Computed values

r2SCAN ΔSCF on r2SCAN+rVV10 geometries run on dimerized Si(100) (2×1) fully covered by OH/H pairs, one per dimer, with the OH groups in line along one side of the row, N atom (in C6H19N3Sn; bonded to 2 C and Sn; one of 2 alike) of reacted Sn(NMe2)4 (split into C6H19N3Sn (with H from the slab, on Si) and C2H6N (on Si)), adsorption density 0.85 nm⁻² (remark: not checked against measurements; other products may be lower) finished: core-level N 1s binding-energy shift (relative to N bonded to 2 C and Sn in gaseous Sn(NMe2)4) = -0.64 eV, initial-state part of the N 1s shift (relative to N bonded to 2 C and Sn in gaseous Sn(NMe2)4) = 0.75 eV, final-state (screening) part of the N 1s shift (relative to N bonded to 2 C and Sn in gaseous Sn(NMe2)4) = -1.39 eV
PBEsol ΔSCF on r2SCAN+rVV10 geometries run on β-Si3N4 (0001) facet functionalized with NH2 at 6.0/nm² and NH at 6.0/nm², Cl atom (in AlClH2N; bonded to Al; accepting an H bond from N) of the adsorbed product of the step N-AlMeCl* + NH3 → N-AlCl(NH2)* + CH4 (earlier: AlMe2Cl monomer binds at N-H and loses Me as CH4), adsorption density 0.67 nm⁻² (remark: its lab check passed, but had no case like this; the product may have lower forms) finished: core-level Cl 2p3/2 binding energy (from the vacuum level of the adsorbate-free surface, calibrated to one measured line) = 202.58 eV